DFT results

When a Zn atom (bonded to 4 O; 3.07 Å from the defect) at interstitial H (charge -1; as a hydroxyl; nearest metals Zn at 2.2 Å, Zn at 2.4 Å, Zn at 2.4 Å, Zn at 2.4 Å and Zn at 2.8 Å) in Ga-Zn-O in the amorphous phase (Ga:Zn at. ratio 1:5) is calculated with DFT (r2SCAN) (remark: such values missed their lab check; a learned potential made the glass; it may ionize in a larger cell; metals trap two of the electrons, and in HSE06 such forms are almost never as stable as charge +1; includes a lasting rearrangement of the glass), the ⁶⁷Zn quadrupole coupling constant (C_Q) is 15.8 MHz and the η_Q is 0.24.